First-principles data

Si-I, Au at a substitutional site paired with the Si self-interstitial by HSE06 (remark: Au_Si–Si_i(+1) has rearranged away from the named sites) -> binding energy (positive if they attract) (Fermi level at the valence band's top) 2.58 eV, binding energy (positive if they attract) (Fermi level at mid-gap) 3.34 eV